## (001) PtCu$_2$Al$_2$ surface [C2/m], film 17.8 angstroms in thickness
DFT (PBE) results
mean distance to the nearest neighbour: 2.526 Å
distance between the film's outermost nuclei: 16.28 Å
shortest distance between two atoms: 2.469 Å

## vacancy-ordered double perovskite Rb$_2$TeBr$_6$, neutral native Br interstitial ($\mathrm{Br_{i}}$), 36-atom cell, chemical potentials of the pure elements
DFT (PBE) results
remark: doubtful
formation energy: 1.60 eV

## La$_3$LuO$_6$ [Cm]
DFT-LDA results
volume: 14.7 Å³/atom

## (100) KC surface [Immm], film 11.7 angstroms in thickness
PBE+D3(BJ) results
electron affinity: 0.98 eV

## FeGa [Pm$\bar{3}$m]
r2SCAN meta-GGA results
lattice constant a: 2.936 Å

## AlN [F$\bar{4}$3m]
DFT (PBEsol) results
formation energy: -1.50 eV/atom
lab value: AlN (hexagonal, P63mc): formation enthalpy -318 kJ/mol (298 K)

## MgPbI$_4$ [P$\bar{3}$m1], neutral Pb vacancy ($\mathrm{V_{Pb}}$), 24-atom cell, chemical potentials of the pure elements
MACE-MPA-0 (machine-learned potential) results
remark: doubtful: it includes the strain energy of another functional's geometry
formation energy: 2.50 eV

## ordered InSe$_{0.5}$S$_{0.5}$ [P6$_3$mc], nanosheet, 1-layer-thick film
DFT-LDA results
computed smallest direct gap: 1.647 eV